At the HSE06 ΔSCF level, a Si atom (bonded to 1 O at 1.64 Å, 2 C at 1.90 to 1.98 Å and 1 Si at 2.40 Å; 1.9 Å from the defect's centre; 0.6 Å into the 4H-SiC from the interface at the Si face (0001) of 4H-SiC) at a C vacancy (charge -2; 1.3 Å into the 4H-SiC from the interface at the Si face (0001) of 4H-SiC) in a stack of SiO₂ on 4H-SiC(0001) and (000-1) (remark: atoms' shifts narrowly missed their lab check; one small model of the interface; the frozen core made Si's shifts 12% too large in test molecules) shows a Si 2p core-level shift (CLS) referenced to the average binding energy inside the 4H-SiC with the defect absent of -1.35 eV.
At the HSE06 ΔSCF level, a Si atom (bonded to 4 Si at 2.34 to 2.37 Å; 4.4 Å from the defect's centre; 2.4 Å into the Si from the interface) at P on Si's site with added H (charge 0; 3.2 Å into the Si from the interface) in a stack of SiO2 on Si(001) (remark: atoms' shifts narrowly missed their lab check; one small model of the interface; the frozen core made Si's shifts 12% too large in test molecules) shows an E_B(Si 2p, with defect) − E_B(Si 2p, same atom without defect) of -0.02 eV.